Simulation summary

According to LC-ωPBE-D3(BJ)/SMD//B3LYP-D4, aqueous Si-O scission with NH3 as the etching species (Si(OSiH3)F2-OSiH3 cluster for SiO2) (plus 3 explicit H2O, etchant conc. 1 M, proceeding associatively) (remark: this method missed its lab check) has a free energy of the pre-reaction complex with respect to the isolated reactants at 25 °C of 34.2 kJ/mol, a ΔG‡(TS1) vs. separated reactants (Si–N formation, 25 °C) of 49.4 kJ/mol, a free energy of intermediate 1 (adduct) at 25 °C with respect to the separated reactants of 14.0 kJ/mol, a Gibbs energy at 25 °C of the second transition state, where the silicon–oxygen bond forms, referenced to infinitely separated reactants of 38.9 kJ/mol, a ΔG of the second intermediate vs. separated reactants (adduct, 25 °C) of 19.4 kJ/mol and a relative free energy of TS3 (3 H transfers, 25 °C, isolated reactants = 0) of 43.3 kJ/mol.
According to r2SCAN-D4/SMD//B3LYP-D4, the wet-etch step in which aqueous F⁻ breaks the In-N bond of the InN cluster model In(OH)2(H2O)-NHIn(OH)2(H2O) (3 added explicit waters, c(etchant) = 1 mol/L, via initial addition of the new group to the metal) (remark: this method missed its lab check; includes the metal's uptake of water; the metal may hold too few waters; forms with a further bridge, which can be much lower, were left out) has a free energy of the pre-reaction complex with respect to the isolated reactants at 25 °C of -19.1 kJ/mol, a ΔG‡(TS1) vs. separated reactants (In–F formation, 25 °C) of -0.7 kJ/mol, a free energy at 25 °C of the intermediate with the bond unbroken and a new non-aqua ligand on the metal centre, relative to the isolated reactants of -45.5 kJ/mol, a ΔG‡(TS2) with respect to the separated reactants for In–N bond scission at 25 °C of 24.6 kJ/mol and a relative free energy of the product complex (PC) at 25 °C, with the sum of the isolated reactants set to zero of -15.0 kJ/mol.
According to r2SCAN-D4/SMD//B3LYP-D4, F⁻-induced Si–N bond scission in Si(NH2)(OH)2-NHSiH3 (a cluster representing silicon nitride) in water (plus 3 explicit H2O, etchant conc. 1 M, proceeding associatively) (remark: this method missed its lab check) has a free energy of the pre-reaction complex with respect to the isolated reactants at 25 °C of 9.6 kJ/mol, a ΔG‡(TS1) vs. separated reactants (Si–F formation, 25 °C) of 37.1 kJ/mol, a free energy of intermediate 1 (adduct) at 25 °C with respect to the separated reactants of 28.6 kJ/mol, a TS2 free energy referenced to the free reactants (H-transfer step, T = 25 °C) of 54.2 kJ/mol, a ΔG of the second intermediate vs. separated reactants (adduct, 25 °C) of 47.6 kJ/mol and a Gibbs free energy of TS3 (H transfer) relative to the separated reactants at 25 °C of 48.5 kJ/mol.
According to ωB97M-V/SMD//B3LYP-D4, the aqueous cleavage of the Si-O bond of Si(OH)3-OSi(OH)3 (a cluster model of SiO2) by acid hydrolysis with H3O⁺ (3 further explicit waters, etchant at 1 mol/L, associative path) (remark: this method missed its lab check; probably too high, as the hydronium must stay beside the bond) has a free energy of the pre-reaction complex with respect to the isolated reactants at 25 °C of 24.1 kJ/mol, a first transition-state free energy with respect to infinitely separated reactants (silicon–oxygen bond formation and hydrogen transfer, 25 °C) of 86.7 kJ/mol, a Gibbs free energy of the intermediate (adduct) relative to the separated reactants at 25 °C of 80.7 kJ/mol, a ΔG_TS2 (Si-O breaking + H transfer, T = 25 °C, relative to the free reactants) of 85.2 kJ/mol and a relative free energy of the product complex (PC) at 25 °C, with the sum of the isolated reactants set to zero of 47.0 kJ/mol.
At the PBE0-D3(BJ)/SMD//B3LYP-D4 level, the aqueous cleavage of the Si-N bond of SiH2(NH2)-NHSiH3 (a cluster model of hydrogen-rich nitride or polysilazane) by HF2⁻ (3 further explicit waters, etchant at 1 mol/L, associative path) (remark: this method missed its lab check) shows a free energy of the pre-reaction complex with respect to the isolated reactants at 25 °C of 21.0 kJ/mol, a ΔG‡(TS1) vs. separated reactants (Si–F formation, 25 °C) of 38.7 kJ/mol, a free energy of intermediate 1 (adduct) at 25 °C with respect to the separated reactants of -31.0 kJ/mol, a Gibbs energy at 25 °C of the second transition state, where the silicon–fluorine bond forms, referenced to infinitely separated reactants of 16.4 kJ/mol, a ΔG of the second intermediate vs. separated reactants (adduct, 25 °C) of -5.2 kJ/mol and a Gibbs free energy of TS3 (H transfer) relative to the separated reactants at 25 °C of 3.0 kJ/mol.
According to PBE0-D3(BJ)/SMD//B3LYP-D4, the aqueous Ge(OH)3-Cl + HF reaction (Ge-Cl cleavage) (plus 3 explicit H2O, etchant conc. 1 M, proceeding associatively) (remark: this method missed its lab check) has a free energy of the pre-reaction complex with respect to the isolated reactants at 25 °C of 13.6 kJ/mol, a first transition-state free energy with respect to infinitely separated reactants (germanium–fluorine bond formation and hydrogen transfer, 25 °C) of 34.4 kJ/mol, a free energy of intermediate 1 (adduct) at 25 °C with respect to the separated reactants of 10.1 kJ/mol, a TS2 free energy referenced to the free reactants (H-transfer step, T = 25 °C) of 12.1 kJ/mol, a ΔG of the second intermediate vs. separated reactants (adduct, 25 °C) of 11.2 kJ/mol and a relative free energy of the product complex (PC) at 25 °C, with the sum of the isolated reactants set to zero of 13.7 kJ/mol.
At the LC-ωPBE-D3(BJ)/SMD//B3LYP-D4 level, the aqueous oxidation of the Si-Si bond of SiH2(OH)-Si(SiH3)(GeH3)2 (a cluster model of SiGe) by peracetic acid (3 additional explicit water molecules, 1 M etchant, stepwise oxidation) (remark: this method missed its lab check) shows a free energy of the pre-reaction complex with respect to the isolated reactants at 25 °C of 23.0 kJ/mol, a first transition-state free energy with respect to infinitely separated reactants (silicon–oxygen bond formation and hydrogen transfer, 25 °C) of 81.4 kJ/mol, a Gibbs free energy of the intermediate (adduct) relative to the separated reactants at 25 °C of 77.8 kJ/mol, a ΔG‡ of TS2 measured from the separated reactants at 25 °C (Si–O formation with Si–Si and O–O scission) of 96.8 kJ/mol and a relative free energy of the product complex (PC) at 25 °C, with the sum of the isolated reactants set to zero of -484.4 kJ/mol.
At the ωB97M-V/C-PCM//B3LYP-D4 level, aqueous-phase scission of the silicon–oxygen bond in Si(OH)F2-OSiH3 (a molecular model for SiO2) by the H2F3⁻ ion (plus 3 explicit H2O, etchant conc. 1 M, proceeding associatively) (remark: this method missed its lab check) shows a free energy of the pre-reaction complex with respect to the isolated reactants at 25 °C of 28.0 kJ/mol, a ΔG(separated reactants → TS1) for Si-F formation with 2 H transfers at 25 °C of 31.7 kJ/mol, a free energy of intermediate 1 (adduct) at 25 °C with respect to the separated reactants of 12.0 kJ/mol, a TS2 free energy referenced to the free reactants (H-transfer step, T = 25 °C) of 15.4 kJ/mol, a ΔG of the second intermediate vs. separated reactants (adduct, 25 °C) of 10.6 kJ/mol and a TS3 free energy relative to the reactants at infinite separation (Si-F bond-forming step with H transfer, T = 25 °C) of 25.5 kJ/mol.
At the PBE0-D3(BJ)/SMD//B3LYP-D4 level, the wet-etch step in which aqueous F⁻ breaks the Si-O bond of the SiO2 cluster model Si(OH)2F-OSiH3 (plus 3 explicit H2O, etchant conc. 1 M, proceeding associatively) (remark: this method missed its lab check) shows a free energy of the pre-reaction complex with respect to the isolated reactants at 25 °C of 5.2 kJ/mol, a ΔG‡(TS1) vs. separated reactants (Si–F formation, 25 °C) of 27.2 kJ/mol, a Gibbs free energy of the intermediate (adduct) relative to the separated reactants at 25 °C of 5.1 kJ/mol, a ΔG‡(TS2) with respect to the separated reactants for Si–O bond scission at 25 °C of 58.6 kJ/mol and a relative free energy of the product complex (PC) at 25 °C, with the sum of the isolated reactants set to zero of 15.4 kJ/mol.
According to ωB97M-V/SMD//B3LYP-D4, the aqueous cleavage of the Ti-O bond of Ti(OH)2F-OTi(OH)3 (a cluster model of TiO2) by HF with H3O⁺ (3 further explicit waters, etchant at 1 mol/L, its parts already together, a path on which the metal first binds the new group) (remark: this method missed its lab check; includes the metal's uptake of water; the metal may hold too few waters; forms with a further bridge, which can be much lower, were left out) has a free energy of the pre-reaction complex with respect to the isolated reactants at 25 °C of -3.2 kJ/mol, a Gibbs free energy of the first intermediate (bond intact, new non-water ligand on the metal) relative to the separated reactants at 25 °C of -72.9 kJ/mol, a TS2 free energy referenced to the free reactants (H-transfer step, T = 25 °C) of -36.0 kJ/mol, a Gibbs energy of the 2nd intermediate with respect to the infinitely separated reactants at 25 °C (bond retained, new group other than water coordinated to the metal) of -48.3 kJ/mol, a Gibbs free energy change from the isolated reactants to transition state 3 (titanium–oxygen bond scission) at 25 °C of -10.6 kJ/mol and a relative free energy of the product complex (PC) at 25 °C, with the sum of the isolated reactants set to zero of -36.4 kJ/mol.
At the PBE0-D3(BJ)/SMD//B3LYP-D4 level, silicon–hydrogen bond cleavage by the OH⁻ ion in water for silicon modeled as a SiH(SiH3)2-H cluster (1 further explicit water, etchant at 1 mol/L, associative path) (remark: this method missed its lab check; with so few waters the separated reactants lie too high, so the etchant seems too reactive) shows a free energy of the pre-reaction complex with respect to the isolated reactants at 25 °C of 26.7 kJ/mol, a ΔG‡(TS1) vs. separated reactants (Si–O formation, 25 °C) of 39.2 kJ/mol, a Gibbs free energy of the intermediate (adduct) relative to the separated reactants at 25 °C of 7.8 kJ/mol, a ΔG‡ of TS2 (Si–H scission with H transfer, 25 °C) measured from the separated reactants of 41.3 kJ/mol and a relative free energy of the product complex (PC) at 25 °C, with the sum of the isolated reactants set to zero of -55.6 kJ/mol.
At the ωB97M-V/SMD//B3LYP-D4 level, the H3PO4-mediated splitting of the Y–O bond in the Y(OH)2(H2O)-OSi(OH)3 cluster model of yttrium silicate in aqueous media (3 added explicit waters, c(etchant) = 1 mol/L, via initial addition of the new group to the metal) (remark: this method missed its lab check; includes the metal's uptake of water; the metal may hold too few waters; forms with a further bridge, which can be much lower, were left out) shows a free energy of the pre-reaction complex with respect to the isolated reactants at 25 °C of -102.3 kJ/mol, a ΔG‡(TS1) vs. separated reactants (Y–O formation, 25 °C) of -89.6 kJ/mol, a Gibbs free energy of the first intermediate (bond intact, new non-water ligand on the metal) relative to the separated reactants at 25 °C of -132.0 kJ/mol, a free energy of the second transition state (2 hydrogen transfers) with respect to the isolated reactants at 25 °C of -108.8 kJ/mol, a Gibbs energy of the 2nd intermediate with respect to the infinitely separated reactants at 25 °C (bond retained, new group other than water coordinated to the metal) of -118.3 kJ/mol and a relative free energy of the product complex (PC) at 25 °C, with the sum of the isolated reactants set to zero of -97.2 kJ/mol.